At the r2SCAN+SOC level, Ge1 Sn1(100) surface (No. 69) (11.0 Å thick layer) (remark: doubtful: it includes the strain energy of another functional's geometry) shows a surface energy of 0.44 J/m². According to MACE-MPA-0 (machine-learned potential), 2H-barium manganite(11-20) surface (No. 194) (11.5 Å thick layer) (remark: not the ground state) has a surface energy of 0.84 J/m².